crystal  symmetry  theory  result
TlAsF₄  C2  r²SCAN shifted to the HSE06 gap  long-wavelength limit of the optical refractive index n_∞ 1.66; ε_inf 2.77; 589 nm refractive index 1.69; long-wavelength birefringence 0.083; double refraction for 589 nm light 0.090; Abbe number 36
Y2MnB10  Pbam  r2SCAN meta-GGA  ⟨V_Bader⟩(Y) 14.1 Å^3; ⟨V_Bader⟩(Mn) 10.7 Å^3; ⟨V_Bader⟩(B) 9.1 Å^3
GdMnO3  Pnma  r²SCAN+U  elastic modulus c11 204 GPa; elastic modulus c12 143 GPa; elastic modulus c13 107 GPa; elastic modulus c22 294 GPa; elastic modulus c23 128 GPa; elastic modulus c33 262 GPa
Sr3GaO  Pm-3m  r²SCAN+rVV10  bulk modulus B 45 GPa